Calculated properties

| Formula | Space group | System | Theory | Remark | Result |
|---|---|---|---|---|---|
| LaNiCu2 | R3m | - | PET-OMat-S (machine-learned potential) | - | lowest optical phonon at the zone centre (negative if imaginary) 72.74 cm⁻¹ |
| V2MoSi2 | P4/mbm | - | rSCAN | - | volume 13.5 Å³/atom |
| AgAlScZn | F-43m, no. 216 | - | DFT-HSE06 | - | energy of formation -0.33 eV/atom |
| Ba2CdO3 | C2/c, no. 15 | - | MACE-MPA-0 (machine-learned potential) | - | energy of formation -2.14 eV/atom |
| AsGa4PSb2 | Pmm2, no. 25 | +1.5% uniaxial strain along [010] | DFT-r2SCAN | - | volume 25.2 Å³/atom |
| Pb3S4Sn | C2/m, no. 12 | +1.5% biaxial strain in the (001) plane | DFT-HSE06 | - | calculated smallest direct gap 0.676 eV |
| Al4AsInSb4 | R3m, no. 160 | - | DFT-PBEsol | - | volume 28.9 Å³/atom |
| BS | Fmm2, no. 42 | - | DFT (LDA) | - | energy of formation -0.56 eV/atom |
| HfMoSn | I4mm, no. 107 | - | DFT-PBEsol | - | lowest optical phonon at the zone centre (negative if imaginary) 151.8 cm⁻¹ |
| Al2GaIn2Sb5 | R3m, no. 160 | at 2 GPa | DFT-PBEsol | - | lowest optical phonon at the zone centre (negative if imaginary) 25.00 cm⁻¹ |
| Be2CdSe4Zn | Amm2, no. 38 | - | DFT-PBEsol | - | bulk modulus 67 GPa |
| Al2Ga2N5Sb | R3m, no. 160 | - | DFT-r2SCAN | without LO-TO splitting | top optical phonon 759 cm-1 |